DFT results

| Formula | Symmetry | Case | Functional | Remark | Marcus barrier height for electron trapping at the defect with charge +2 [eV] |
|---|---|---|---|---|---|
| monoclinic HfO2 | P21/c | W on Hf's site next to interstitial H, net spin 1 μB at charge +2 and 2 μB at charge +1, in a metastable form at charge +1 | DD-r2SCAN | the pair isn't bound at some charges; such barriers missed their lab check, and real ones can be far lower | 0.95 |